Computed values

KHPO3F in P21 by r2SCAN + SOC → spin splitting ΔE_VB 0.00 meV, SOC-induced conduction-band spin splitting 0.00 meV
Mg5 P4 Sr1 in P-3m1 by r2SCAN + SOC → spin splitting ΔE_VB 0.00 meV, valence-band linear Rashba/Dresselhaus spin-splitting coefficient 0.00 eV Å, SOC-induced conduction-band spin splitting 0.00 meV, conduction-band spin-splitting constant α 0.00 eV Å
C11H10Cl2N2 in Cc by r2SCAN + SOC → spin splitting ΔE_VB 0.00 meV, SOC-induced conduction-band spin splitting 0.00 meV
H8 Li2 Ni1 Sr1 in P-3m1 by r2SCAN + SOC → spin splitting ΔE_VB 0.00 meV, valence-band linear Rashba/Dresselhaus spin-splitting coefficient 0.00 eV Å, SOC-induced conduction-band spin splitting 0.00 meV, conduction-band spin-splitting constant α 0.00 eV Å
Sc2In4O9 in P-3c1 by r2SCAN + SOC → spin splitting ΔE_VB 0.00 meV, valence-band linear Rashba/Dresselhaus spin-splitting coefficient 0.00 eV Å, SOC-induced conduction-band spin splitting 0.00 meV, conduction-band spin-splitting constant α 0.00 eV Å
F2 I1 Pb1 Rb1 in Cmcm by r2SCAN + SOC → spin splitting ΔE_VB 0.00 meV, valence-band linear Rashba/Dresselhaus spin-splitting coefficient 0.00 eV Å, SOC-induced conduction-band spin splitting 0.00 meV, conduction-band spin-splitting constant α 0.00 eV Å
Mg3 Se4 Sn1 in I-42m by r2SCAN + SOC → spin splitting ΔE_VB 5 meV, SOC-induced conduction-band spin splitting 31 meV, conduction-band spin-splitting constant α 0.39 eV Å
Cl6 K2 Rb1 Sb1 in R3 by r2SCAN + SOC → spin splitting ΔE_VB 0.00 meV, split-off gap in the conduction band 0.56 eV, SOC-induced conduction-band spin splitting 24 meV, conduction-band spin-splitting constant α 0.16 eV Å
Au1 Cl2 Rb1 in R-3m by r2SCAN + SOC → spin splitting ΔE_VB 0.00 meV, valence-band linear Rashba/Dresselhaus spin-splitting coefficient 0.00 eV Å, SOC-induced conduction-band spin splitting 0.00 meV, conduction-band spin-splitting constant α 0.00 eV Å
At2 Ge1 La2 in R-3m by r2SCAN + SOC → spin splitting ΔE_VB 0.00 meV, valence-band linear Rashba/Dresselhaus spin-splitting coefficient 0.00 eV Å, SOC-induced conduction-band spin splitting 0.00 meV, conduction-band spin-splitting constant α 0.00 eV Å
C21H13BF2N2S in P-1 by r2SCAN + SOC → spin splitting ΔE_VB 0.00 meV, valence-band linear Rashba/Dresselhaus spin-splitting coefficient 0.00 eV Å, SOC-induced conduction-band spin splitting 0.00 meV, conduction-band spin-splitting constant α 0.00 eV Å
As6 Ba3 La2 U1 in C2/m by r2SCAN + SOC → spin splitting ΔE_VB 0.00 meV, valence-band linear Rashba/Dresselhaus spin-splitting coefficient 0.00 eV Å, SOC-induced conduction-band spin splitting 0.00 meV, conduction-band spin-splitting constant α 0.00 eV Å
Ca2 O4 Ti1 in P21/c by r2SCAN + SOC → spin splitting ΔE_VB 0.00 meV, valence-band linear Rashba/Dresselhaus spin-splitting coefficient 0.00 eV Å, SOC-induced conduction-band spin splitting 0.00 meV, conduction-band spin-splitting constant α 0.00 eV Å
Al2 O7 Sb2 Sr1 in R32 by r2SCAN + SOC → spin splitting ΔE_VB 0.00 meV, SOC-induced conduction-band spin splitting 6 meV
AuPaCl6 in P-1 by r2SCAN + SOC → spin splitting ΔE_VB 0.00 meV, valence-band linear Rashba/Dresselhaus spin-splitting coefficient 0.00 eV Å, SOC-induced conduction-band spin splitting 0.00 meV, conduction-band spin-splitting constant α 0.00 eV Å
Mo1 O2 in R3m by r2SCAN + SOC → spin splitting ΔE_VB 0.00 meV, SOC-induced conduction-band spin splitting 5 meV
Ba1 Li1 S3 Sb1 in Pbam by r2SCAN + SOC → spin splitting ΔE_VB 0.00 meV, valence-band linear Rashba/Dresselhaus spin-splitting coefficient 0.00 eV Å, SOC-induced conduction-band spin splitting 0.00 meV, conduction-band spin-splitting constant α 0.00 eV Å
Cu1 Nb1 O3 in R-3 by r2SCAN + SOC → spin splitting ΔE_VB 0.00 meV, valence-band linear Rashba/Dresselhaus spin-splitting coefficient 0.00 eV Å, SOC-induced conduction-band spin splitting 0.00 meV, conduction-band spin-splitting constant α 0.00 eV Å
CaBePH in P3m1 by r2SCAN + SOC → spin splitting ΔE_VB 0.00 meV, valence-band linear Rashba/Dresselhaus spin-splitting coefficient 0.06 eV Å, SOC-induced conduction-band spin splitting 0.00 meV
Br2 Cs5 I3 in C2/m by r2SCAN + SOC → spin splitting ΔE_VB 0.00 meV, valence-band linear Rashba/Dresselhaus spin-splitting coefficient 0.00 eV Å, SOC-induced conduction-band spin splitting 0.00 meV, conduction-band spin-splitting constant α 0.00 eV Å
Ba1 O3 Sn1 in P21/c by r2SCAN + SOC → spin splitting ΔE_VB 0.00 meV, valence-band linear Rashba/Dresselhaus spin-splitting coefficient 0.00 eV Å, SOC-induced conduction-band spin splitting 0.00 meV, conduction-band spin-splitting constant α 0.00 eV Å
Br8 In3 Tl1 in C2/m by r2SCAN + SOC → spin splitting ΔE_VB 0.00 meV, valence-band linear Rashba/Dresselhaus spin-splitting coefficient 0.00 eV Å, SOC-induced conduction-band spin splitting 0.00 meV, conduction-band spin-splitting constant α 0.00 eV Å
C10H14Cl2N4OZn in P-1 by r2SCAN + SOC → spin splitting ΔE_VB 0.00 meV, valence-band linear Rashba/Dresselhaus spin-splitting coefficient 0.00 eV Å, SOC-induced conduction-band spin splitting 0.00 meV, conduction-band spin-splitting constant α 0.00 eV Å
B6 Ba8 N12 Sr1 in Pm-3m by r2SCAN + SOC → spin splitting ΔE_VB 0.00 meV, valence-band linear Rashba/Dresselhaus spin-splitting coefficient 0.00 eV Å, SOC-induced conduction-band spin splitting 0.00 meV, conduction-band spin-splitting constant α 0.00 eV Å